Task: estimate the PBEsol result for a (10-10)-oriented hexagonal Ca3PdIn3Ge2 surface (space group P-62m, #189) (d_slab = 6.3 Å).
Answer: work function 3.5 eV

Task: estimate the r2SCAN result for a (010)-oriented monoclinic La3RuSn surface (space group P2_1/m, #11) (d_slab = 10.9 Å).
Answer: work function 2.0 eV